r2SCAN molecular dynamics gives the recoil ejection of SiCl from the surface of Si0.5Ge0.5(100)-(2×1) with one H per dimer atom and 0.8 Cl per nm² substituted for H (single 8.045 eV recoil event, entire SiCl fragment knocked perpendicularly away from the surface, initially held by 3 Si–Ge bonds with its Si atom 1.94 Å lower than the highest atom, lateral cell area 1.22 nm², 0 K) a restoring force on the SiCl group at t = 10.32 fs of 3.20 eV/Å, a restoring force on the SiCl group at t = 23.74 fs of 4.16 eV/Å, a restoring force on the SiCl group at t = 36.56 fs of 2.42 eV/Å, a restoring force on the SiCl group at t = 54.16 fs of 1.66 eV/Å, a restoring force on the SiCl group at t = 73.96 fs of 1.25 eV/Å and a restoring force on the SiCl group at t = 98.16 fs of 0.86 eV/Å.